Computed values

1. hexagonal La2O3 (P-3m1), F on O's site next to Sr on La's site, charge 0, on the O site with 6 La at 2.73 Å: DFT-r2SCAN (remark: such values missed their lab check, which had only other elements) mean initial-state La 3d binding energy shift of 2 atoms at 3.1 Å from the defect centre, relative to the pristine crystal 0.08 eV, mean initial-state La 3d binding energy shift of 2 atoms at 3.2 Å from the defect centre, relative to the pristine crystal 0.03 eV, initial-state chemical shift of the lanthanum 3d binding energy for one atom 4.2 Å from the centre of the defect, referenced to the perfect lattice 0.05 eV